[r²SCAN] α-alumina [R-3c], Ru interstitial defect (Ru_i), charge +2, atom: O with 4 Al at 1.89 to 2.07 Å and 1 Ru at 2.05 Å, 2.0 Å from the defect: QTAIM atomic charge of O in the ground state = -1.54 e, Δq_Bader(O) relative to the pristine bulk = 0.13 e
[r²SCAN] α-quartz SiO2 [P3221], C on O's site next to interstitial Na, charge -1: Bader charge of one O atom 4.3 Å from the defect center = -1.64 e, Bader charge of one O atom 4.4 Å from the defect center = -1.64 e, Bader charge of one O atom 4.5 Å from the defect center = -1.64 e, Bader charge of one O atom 5.3 Å from the defect center = -1.64 e
[r²SCAN] IGZO (InGaZnO4) [P2/m], Al-vacancy pair (Al_Zn–V_In), Ga and Zn ordered in rows, charge -2, on the In site with 6 O at 2.15 to 2.21 Å: Bader charge of one O atom 1.2 Å from the defect center = -1.43 e, Bader charge of one O atom 1.9 Å from the defect center = -1.44 e, mean Bader charge on 2 O atoms at 2.8 Å from the defect centre = -1.28 e, Bader charge of one In atom 2.8 Å from the defect center = 1.94 e, mean Bader charge on 2 O atoms at 3.1 Å from the defect centre = -1.44 e, Bader charge of one O atom 3.2 Å from the defect center = -1.28 e
[r²SCAN] monoclinic HfO2 [P21/c], Zr on Hf's site next to a vacancy of O, charge 0, on the O site with 4 Hf at 2.14 to 2.25 Å (remark: the vacancy's electrons may be shared out unevenly): Bader charge of one O atom 2.1 Å from the defect center = -1.31 e, mean Bader charge on 2 O atoms at 2.2 Å from the defect centre = -1.37 e, Bader charge of one O atom 2.5 Å from the defect center = -1.29 e, Bader charge of one Hf atom 2.6 Å from the defect center = 2.38 e, Bader charge on a single Hf atom at 2.7 Å from the defect centre, the lower of 2 distinct values there = 2.43 e, Hf QTAIM charge (single atom, 2.7 Å from the defect centre, higher-valued of 2 site types there) = 2.49 e
[r²SCAN] an extra O atom in amorphous Ti35Si22N43, in one cell, at the most stable site, with nearby atoms Si 1.66, Ti 2.04, Ti 2.12, Ti 2.20 Å away (remark: a learned potential made the glass): partial charge on oxygen from Bader analysis = -1.52 e, approximate volume change per added O atom = 6.2 Å3, change in the cell's magnetic moment on adding O = -0.29 μB, max. host atom displacement (Ti moves most) = 0.36 Å
[r²SCAN on r²SCAN+rVV10 geometries] hydroxylated (-111) surface of monoclinic ZrO2 with 4.5 bridging OH groups per nm², surface O atom (bonded to Zr, and to Si of the adsorbate; accepting an H bond from O; 0.4 Å above the adsorbate-free surface's top heavy atom) beside the adsorbed product of the step O-H* + SiCl4 → O-SiCl3* + HCl, coverage 0.75 per nm² (remark: the product may have lower forms): atoms-in-molecules (AIM) charge on O in the ground state = -1.50 e, O Bader charge (core-hole state, incl. hole charge) = -0.87 e
[r²SCAN on r²SCAN+rVV10 geometries] bare wurtzite ZnO(10-10), O atom (in ClMoO2; bonded to Mo, and to Zn of the surface) of the adsorbed product of the step MoO2Cl2 → MoO2Cl* + Cl*, coverage 0.75 per nm² (remark: the product may have lower forms; less sure, as electrons probably drifted into a level that the hole pulls down): O Bader charge (core-hole state, incl. hole charge) = -0.63 e, ΔN_Bader of the adsorbate (core-hole state minus ground state, overestimates charge transfer) = 0.48